Simulation summary

Q: What does transition-state theory on r²SCAN+rVV10 (no better than guessing on published processes) give for the initial uptake of MoCl5 after the inhibitor pyridine (100 Pa; a full layer wherever it stays) on bare copper(111) versus amorphous SiO₂, OH coverage 4.1 nm⁻² (precursor partial pressure 10 Pa) (remark: this method missed its lab check on sticking probabilities; first steps on ideal surfaces, not a film's selectivity; one patch of a glass that a learned potential made; the slab has a lower form; this approach missed its lab check on selectivity)?
A: The log10 of the Cu(111)/SiO₂ uptake rate ratio at 250 °C is 1.0, the log10 of the Cu(111)/SiO₂ uptake rate ratio at 400 °C is 1.8 and the log10 of the Cu(111)/SiO₂ uptake rate ratio at 550 °C is 2.2.